First-principles data

DFT (PBEsol) gives CoAl7 in P2/m a density of electronic states g(E) within roughly 0.2 eV on either side of the Fermi level of 0.471 states/eV per atom. DFT (PBE) predicts that the (10-10) surface of YNiAl in P-62m (6.0 Å film) has a density of electronic states g(E) within roughly 0.2 eV on either side of the Fermi level of 0.869 states/eV per atom.